{"formula": "MoCl adsorbed on Si-terminated tetragonal MoSi2(112)", "xc": "rev-vdW-DF2", "smallest bond length between Mo of the adsorbate and Si of the surface [Å]": 2.49, "shortest Mo(adsorbate)–Mo(surface) bond length [Å]": 3.23, "d_Mo–Cl of the adsorbed species [Å]": 2.28}